DFT results

Ge4SbSe5 (#71)
functional: r2SCAN+rVV10
crystallographic density D_x: 5.90 g/cc
energy relative to competing phases: 139 meV/atom
cohesive energy E_c: 3.36 eV per atom
total DOS at the Fermi energy: 0.28 per eV per atom

MgPd14Sn (P4/mmm)
functional: r²SCAN
crystallographic density D_x: 11.13 g/cc
energy relative to competing phases: 12 meV/atom
cohesive energy E_c: 4.15 eV per atom
total DOS at the Fermi energy: 1.05 per eV per atom

WMn2B4 (Immm)
functional: r²SCAN
crystallographic density D_x: 9.37 g/cc
energy relative to competing phases: 37 meV/atom
cohesive energy E_c: 5.99 eV per atom
total DOS at the Fermi energy: 0.29 per eV per atom

Na2SiAs2 (#72)
functional: rev-vdW-DF2
crystallographic density D_x: 3.10 g/cc
energy relative to competing phases: -12 meV/atom

cubic silver oxide (#224)
functional: r²SCAN
crystallographic density D_x: 7.15 g/cc
energy relative to competing phases: -12 meV/atom
cohesive energy E_c: 3.00 eV per atom
measured: density 7.22 g/cm³ (cubic, 298 K), cohesive energy 849.32 kJ/mol (enthalpy of atomisation at 298.15 K)

NaCu3Ru4O12 (Im-3)
functional: r²SCAN
crystallographic density D_x: 6.69 g/cc
energy relative to competing phases: -6 meV/atom
cohesive energy E_c: 4.73 eV per atom
total DOS at the Fermi energy: 0.25 per eV per atom

CsCu3O2 (#164)
functional: r²SCAN
crystallographic density D_x: 4.68 g/cc
energy relative to competing phases: -13 meV/atom
cohesive energy E_c: 3.83 eV per atom

Cs2GeTe4 (#62)
functional: r²SCAN
crystallographic density D_x: 4.84 g/cc
energy relative to competing phases: 8 meV/atom
cohesive energy E_c: 2.77 eV per atom
measured: Cs2GeTe4 (orthorhombic): density 5.06 g/cm³ (single crystal, X-ray density from lattice parameters)

Fe7PtN2 (#123)
functional: r²SCAN
crystallographic density D_x: 9.15 g/cc
energy relative to competing phases: 18 meV/atom
cohesive energy E_c: 4.93 eV per atom
total DOS at the Fermi energy: 0.44 per eV per atom

MnIn17Al18P36 (Pm)
functional: r2SCANh
crystallographic density D_x: 3.66 g/cc
energy relative to competing phases: 28 meV/atom

Cu8Mg4Ge4Te15Cl (#8)
functional: HSEsol
crystallographic density D_x: 5.34 g/cc
energy relative to competing phases: 61 meV/atom

Zn3BeSe4 (#215)
functional: r²SCAN
crystallographic density D_x: 5.09 g/cc
energy relative to competing phases: 16 meV/atom
cohesive energy E_c: 3.14 eV per atom

Mg2Ni4Ga3 (#64)
functional: r²SCAN
crystallographic density D_x: 6.57 g/cc
energy relative to competing phases: 64 meV/atom
cohesive energy E_c: 3.69 eV per atom
total DOS at the Fermi energy: 0.46 per eV per atom

Ca4CoO6 (#167)
functional: r²SCAN
crystallographic density D_x: 3.96 g/cc
energy relative to competing phases: 6 meV/atom
cohesive energy E_c: 5.41 eV per atom

Hf7W(P2O7)8 (#1)
functional: r²SCAN
crystallographic density D_x: 4.02 g/cc
energy relative to competing phases: 3 meV/atom
cohesive energy E_c: 6.12 eV per atom

Fe6Ga (#12)
functional: r²SCAN
crystallographic density D_x: 8.04 g/cc
energy relative to competing phases: 3 meV/atom
cohesive energy E_c: 4.48 eV per atom
total DOS at the Fermi energy: 0.51 per eV per atom